Simulation summary

At the HSE level, C on Si's site next to Mg on Si's site in alpha-quartz SiO2 (P3221) (in its lowest form at each charge) (remark: the supercell may bias an open shell's anisotropy; not checked against measurements) shows a change in defect formation energy at -1.5% volumetric strain under hydrostatic deformation, charge state -1, Fermi level at the VBM of 46 meV, a change in defect formation energy at +1.5% volumetric strain under hydrostatic deformation, charge state -1, Fermi level at the VBM of -49 meV, an E_form(ε_biax = -2%) − E_form(ε_biax = 0), (001) plane, q = -1, E_F = E_V of 150 meV, an E_form(ε_biax = +2%) − E_form(ε_biax = 0), (001) plane, q = -1, E_F = E_V of -194 meV, a strain-induced shift in formation energy for the lowest-energy defect orientation, uniaxial stress along [100], -1% strain, q = -1, E_F = E_VBM of 16 meV and a strain-induced shift in formation energy for the lowest-energy defect orientation, uniaxial stress along [100], +1% strain, q = -1, E_F = E_VBM of -73 meV.

According to r²SCAN-D4/SMD//B3LYP-D4 with 12 explicit outer waters, the aqueous equilibrium [Zn(C10H12N2O8)]²⁻ + H2O ⇌ [Zn(C10H12N2O8)(OH)]³⁻ + H⁺ (ligand, in any protonation state: ethylenediaminetetraacetate) (remark: the same calculation in ωB97M-V/SMD missed its lab check; the method's mean absolute error on like measurements is 2.6 log units) has a pK_a at 25 °C of 11.2.

At the PBEsol with a finer k-mesh on r²SCAN+rVV10 geometries level, a shorted capacitor of polar (Pca21) ZrO2 (111) between Ru(0001) electrodes (6 cation planes thick, hcp Ru strained to fit the film, abrupt single-domain model, polarization counted from cubic fluorite, polarized from bottom to top, with one O vacancy just under cation plane 3 from the bottom (by its place in the cubic fluorite), on a site that is fourfold in the bulk, one per 46 Å², neutral cell) (remark: not checked against measurements) shows a VFE (uncorrected, relative to O2 at 0 K) of 5.88 eV.

According to HSE, Ni on Al's site in Ga7AlAs8 (F-43m) (an ordered alloy, with the pure elements as reservoirs) (remark: a hybrid suits this metal reservoir poorly; not checked against measurements) has a formation energy with the Fermi level at midgap of 1.46 eV, a thermodynamically stable charge state at E_F = E_VBM + E_g/2 of -1 e, a charge-state 0 formation energy (E_F at the VB maximum) of 1.95 eV, a charge-state -1 formation energy (E_F at the VB maximum) of 2.20 eV and a charge-state -2 formation energy (E_F at the VB maximum) of 3.51 eV.

According to r²SCAN, an O atom (bonded to 3 In and 1 Ga; 3.02 Å from the defect) at interstitial H (charge -1; as a hydroxyl; nearest metals Ga at 2.5 Å, In at 2.6 Å, In at 2.6 Å, Ga at 2.6 Å and In at 3.1 Å) in amorphous In-Ga-Zn oxide (In:Ga:Zn = 3:1:1) (remark: such values missed their lab check; a learned potential made the glass; metals trap two of the electrons, and in HSE06 such forms are almost never as stable as charge +1; the sign means little, as η is near 1) has an electric quadrupole coupling constant C_Q of the O-17 nucleus of -3.49 MHz and an asymmetry parameter of the nuclear quadrupole interaction of 0.91.

According to HSE06 ΔSCF, an O atom (bonded to 3 Zr at 2.12 to 2.26 Å; 4.5 Å from the defect's centre; 3.6 Å into the amorphous ZrO2 from the other interface) at an O vacancy (charge +2; 4.1 Å into the amorphous ZrO2 from the interface) in a stack of a-ZrO2/a-Al2O3 stack (remark: atoms' shifts narrowly missed their lab check; one small model of the interface; includes a wider rearrangement of the stack) has an O 1s core-level shift relative to the same atom in the defect-free structure of 0.36 eV.

At the HSE level, F on O's site next to Nb on Zr's site in monoclinic ZrO2 (P21/c) (charge 0, spin 1, on the O site with 3 Zr at a mean 2.09 Å, about C1 symmetry, nucleus: Nb with 6 O at 2.09 to 2.28 Å and 1 F at 2.22 Å, part of the defect and with the most spin) (remark: transition-metal guests' couplings missed their lab check; much of the isotropic part may be the PAW potential's error; the PAW potential put a test molecule's isotropic part far off; the orbital term is left out, and may be large) shows a ⁹³Nb principal hyperfine coupling constant of smallest magnitude of -223 MHz, a ⁹³Nb HFC principal value (middle in magnitude) of -274 MHz, a ⁹³Nb principal hyperfine coupling constant of largest magnitude of -325 MHz and a core contribution to the ⁹³Nb Fermi contact term of -44.4 MHz.

According to HSE06 on r²SCAN geometries, an O atom (bonded to 1 In, 1 Ga and 2 Zn; 3.01 Å from the defect) at interstitial H (charge -1; as a hydroxyl; nearest metals Zn at 2.4 Å, Zn at 2.5 Å, Zn at 2.6 Å, Zn at 2.7 Å and In at 2.8 Å) in amorphous InGaZnO_x (In/Ga/Zn molar ratio 1/1/2) (remark: such values missed their lab check; a learned potential made the glass; it may ionize in a larger cell; metals trap two of the electrons, and in HSE06 such forms are almost never as stable as charge +1; the sign means little, as η is near 1) has an electric quadrupole coupling constant C_Q of the O-17 nucleus of -2.25 MHz.

According to GGA-PBEsol, the band of the bend of CH bonded to two C and Co (the 3rd highest in wavenumber of 3 such; 2 modes per cell) at the reacting site after the step aniline → NHPh* + H* (aniline dissociates at a bond to H) on bare Co(0001) (0.8 nm² cell) (remark: such values missed their lab check in r2SCAN+rVV10; the product may have lower forms) has an intensity-weighted band center in the harmonic approximation of 723 cm⁻¹.

At the r²SCAN+rVV10 level, a bilayer of MoSiGeN4 (N-Ge-N-Mo-N-Si-N from the bottom) on WSi2N4 midway between AbBcBbA BcCaCcB and AbBcBbA CaAbAaC stacking (site letters run upward, cations lowercase and anions uppercase, layers constrained to equal in-plane lattice constants) (remark: not checked against measurements) shows a ΔE relative to AbBcBbA BcCaCcB stacking of 15.92 meV per unit cell, a spacing of the atomic planes bounding the van der Waals gap of 3.013 Å and a potential step (top vacuum minus bottom vacuum) of 580.2 mV.

At the r²SCAN ΔSCF level, the metal atom (of those within 4 Å) whose 1s level changes most at interstitial H (charge +1) in amorphous InGaZnO4 of low density (5.53 g/cm³) (remark: not checked against measurements; a learned potential made the glass; without the cell's charged background, about 0.2 eV higher per unit of positive charge; some sites include a lasting rearrangement of the glass) shows an In 3d BE shift vs. the defect-free film's In mean (lowest of 12 In sites) of -0.28 eV, a ΔBE(In 3d) relative to the In mean in the defect-free film (max of 12 In sites) of 0.70 eV and a mean shift in In 3d core-electron binding energy (ΔCEBE) across the 8 sites whose first coordination shell is 5 O, measured from the In average in the defect-free film of 0.39 eV.

At the RPBE level, diffusion of the interstitial C in bulk C54 TiSi2 (remark: the same calculation in r2SCAN missed its lab check) shows a diffusion barrier of 0.84 eV.

At the GGA-PBEsol level, the band of the O-H stretch of OH bonded to Mo (one mode per cell) at the reacting site after the step O-MoO2Cl* + H2O → O-MoO2(OH)* + HCl (earlier: MoO2Cl2 binds at O-H and loses Cl as HCl) on hydroxylated m-HfO2(-111) (2.3 terminal OH and 2.3 μ-OH per nm²) (supercell cross-section 1.3 nm²) (remark: the product may have lower forms) shows an avg. bond length (stretching bonds) of 0.973 Å.

According to r²SCAN, (100) cleavage through a layer of substitutional Zr on Cu sites in copper (Fm-3m) (Zr coverage 3.92 atoms nm⁻² or 1 per 4 primitive 1×1 cells, no net cell charge, cleavage through a 1.79 Å interlayer gap) has an energy per unit area to pull the two half-crystals rigidly apart by 0.25 Å of 0.238 J/m^2, an energy per unit area to pull the two half-crystals rigidly apart by 0.45 Å of 0.631 J/m^2, an energy per unit area to pull the two half-crystals rigidly apart by 0.61 Å of 0.988 J/m^2, an energy per unit area to pull the two half-crystals rigidly apart by 0.65 Å of 1.078 J/m^2, an energy per unit area to pull the two half-crystals rigidly apart by 0.9 Å of 1.623 J/m^2 and an energy per unit area to pull the two half-crystals rigidly apart by 1.4 Å of 2.469 J/m^2.

According to r²SCAN, an O atom (bonded to 3 Ga; 2.69 Å from the defect) at an O vacancy holding one H (charge +1; as H on metal; the missing O was bonded to 2 Ga; nearest metals Ga at 1.8 Å, Ga at 2.0 Å, Ga at 2.7 Å, In at 3.3 Å and In at 3.6 Å) in amorphous In-Ga-O with In:Ga = 1:2 (remark: such values missed their lab check; a learned potential made the glass) has an electric quadrupole coupling constant C_Q of the O-17 nucleus of 5.92 MHz and an asymmetry parameter of the nuclear quadrupole interaction of 0.62.

According to optB88-vdW//rev-vdW-DF2, Si3H8* → SiH3SiHSiH3* + H* on Cl-precovered Co/Si-terminated CoSi(100) (8.5 Cl/nm²) (cell cross-section 1.17 nm^2) (remark: the same calculation in rev-vdW-DF2 missed its lab check on clean surfaces' barriers; the surface itself rearranges; the layer rearranges into a higher form than its reference, and a lower one may exist; the barrier may be too low, as DFT didn't follow the whole path; it binds differently on the clean surface; the clean surface's value is doubtful) has a ΔE_TS relative to the clean surface (gas-phase reference for both) of 4.04 eV.